First-principles data

According to mTASK, Ca6S5Se [No. 12] has a computed band gap Eg of 4.17 eV.